Q: What does DFT-PBEsol give for the Mo_i× defect in BaMoO3 (#194) (40-atom supercell)?
A: The density of states within about 0.4 eV of the Fermi level is 0.371 states/eV per atom.